model of the nitrided Si(110)–SiO2 interface, Si atom (bonded to 4 O at 1.62 to 1.66 Å; 4.8 Å into the amorphous SiO2 from the interface) in a stack
functional: r2SCAN ΔSCF on HSE06 geometries
remark: atoms' shifts narrowly missed their lab check; one small model of the interface; the frozen core made Si's shifts 12% too large in test molecules; includes this model's interface dipole
E_B − ⟨E_B⟩ for Si 2p (average taken inside the Si layer): 4.12 eV